Formula & Space group & Functional & Result \\
\hline
Ca$_2$NiSi$_3$ & Fmmm & r2SCAN meta-GGA & electron-phonon coupling strength 0.28; share of the total EPC constant due to the three lowest-frequency phonon branches 10 %; superconducting T$_c$ 0.00 K; superconducting Tc from anisotropic theory 0.00 K; Sommerfeld constant γ including the electron-phonon factor (1 + λ) 6.8 mJ/(K² mol of formula units); DOS at E$_F$ summed over both spin channels 0.38 per eV per atom \\
Pd$_7$Se$_2$ & P2$_1$/c & DFT (PBEsol) & electron-phonon coupling strength 0.40; share of the total EPC constant due to the three lowest-frequency phonon branches 21 %; superconducting T$_c$ 0.18 K; superconducting Tc from anisotropic theory 0.20 K; superconducting transition temperature from the McMillan formula 0.22 K; Allen–Dynes T$_c$ 0.22 K \\
L21 Ni$_2$HfGa & - & r2SCAN meta-GGA & electron-phonon coupling strength 0.91; share of the total EPC constant due to the three lowest-frequency phonon branches 71 %; superconducting T$_c$ 4.8 K; superconducting Tc from anisotropic theory 5.1 K; superconducting transition temperature from the McMillan formula 5.1 K; Allen–Dynes T$_c$ 5.4 K \\
SrRh$_2$Ge$_2$ & I4/mmm & r2SCAN meta-GGA & electron-phonon coupling strength 0.21; share of the total EPC constant due to the three lowest-frequency phonon branches 42 %; superconducting T$_c$ 0.00 K; superconducting Tc from anisotropic theory 0.00 K; Sommerfeld constant γ including the electron-phonon factor (1 + λ) 3.7 mJ/(K² mol of formula units); DOS at E$_F$ summed over both spin channels 0.26 per eV per atom \\
ErNi₂P₂ & I4/mmm & r2SCAN meta-GGA & electron-phonon coupling strength 0.28; share of the total EPC constant due to the three lowest-frequency phonon branches 21 %; T$_c$ (superconducting, no 4f moments) 0.00 K; anisotropic superconducting T$_c$ neglecting 4f magnetic moments 0.00 K; Sommerfeld constant γ including the electron-phonon factor (1 + λ) 4.6 mJ/(K² mol of formula units); DOS at E$_F$ summed over both spin channels 0.31 per eV per atom \\
Rh6SnSb & Fm-3m & PBEsol+SOC & electron-phonon coupling strength 0.41; share of the total EPC constant due to the three lowest-frequency phonon branches 16 %; superconducting T$_c$ 0.38 K; superconducting Tc from anisotropic theory 0.54 K; superconducting transition temperature from the McMillan formula 0.44 K; Allen–Dynes T$_c$ 0.44 K \\
BaPdSn$_3$ & I4mm & r2SCAN meta-GGA & electron-phonon coupling strength 0.36; share of the total EPC constant due to the three lowest-frequency phonon branches 30 %; superconducting T$_c$ 0.00 K; superconducting Tc from anisotropic theory 0.00 K; Sommerfeld constant γ including the electron-phonon factor (1 + λ) 5.4 mJ/(K² mol of formula units); DOS at E$_F$ summed over both spin channels 0.34 per eV per atom \\
Ti3O2 & R-3c & r2SCAN meta-GGA & electron-phonon coupling strength 0.22; share of the total EPC constant due to the three lowest-frequency phonon branches 32 %; superconducting T$_c$ 0.00 K; superconducting Tc from anisotropic theory 0.00 K; Sommerfeld constant γ including the electron-phonon factor (1 + λ) 3.4 mJ/(K² mol of formula units); DOS at E$_F$ summed over both spin channels 0.24 per eV per atom \\
Sc$_2$Ga$_2$Te & R-3m & PBEsol+SOC & electron-phonon coupling strength 0.14; share of the total EPC constant due to the three lowest-frequency phonon branches 24 %; superconducting T$_c$ 0.00 K; superconducting Tc from anisotropic theory 0.00 K; Sommerfeld constant γ including the electron-phonon factor (1 + λ) 2.6 mJ/(K² mol of formula units); DOS at E$_F$ summed over both spin channels 0.20 per eV per atom \\
ThPd$_2$Ge$_2$ & I4/mmm & PBEsol+SOC & electron-phonon coupling strength 0.49; share of the total EPC constant due to the three lowest-frequency phonon branches 45 %; superconducting T$_c$ 0.67 K; superconducting Tc from anisotropic theory 0.85 K; superconducting transition temperature from the McMillan formula 0.77 K; Allen–Dynes T$_c$ 0.78 K \\
LuNiSi2 & Cmcm & r2SCAN meta-GGA & electron-phonon coupling strength 0.39; share of the total EPC constant due to the three lowest-frequency phonon branches 22 %; superconducting T$_c$ 0.26 K; superconducting Tc from anisotropic theory 0.31 K; superconducting transition temperature from the McMillan formula 0.31 K; Allen–Dynes T$_c$ 0.32 K \\
VGaAl$_2$ & I4/mmm & r2SCAN meta-GGA & electron-phonon coupling strength 0.04; share of the total EPC constant due to the three lowest-frequency phonon branches 19 %; superconducting T$_c$ 0.00 K; superconducting Tc from anisotropic theory 0.00 K; Sommerfeld constant γ including the electron-phonon factor (1 + λ) 1.1 mJ/(K² mol of formula units); DOS at E$_F$ summed over both spin channels 0.11 per eV per atom \\